Simulation summary

Q: What does r2SCAN give for the Σ3 (112)[1-10] symmetric tilt grain boundary in CsCl-type IrAl with interstitial H (lowest-energy site, one solute atom per 0.88 nm²)?
A: The nearest Ir neighbour distance from the H solute is 1.72 Å, the nearest Al neighbour distance from the H solute is 2.20 Å, the Bader charge of the H solute is -0.32 e and the Voronoi volume of the H solute is 8.4 Å^3.

Task: estimate the r2SCAN result for hydrogen at the coincidence-lattice interface of iridium (111) with the nitrogen-terminated (0001) face of WC-type TaN (lowest-energy site, one solute atom per 1.02 nm², 16:13 surface unit cell match, twist angle 13.9°, TaN strain 2.7% and 2.7%) (remark: an idealized interface, with no sites tried inside the TaN).
Answer: nearest Ir neighbour distance from the H solute 1.68 Å, Bader charge of the H solute -0.07 e and Voronoi volume of the H solute 14.7 Å^3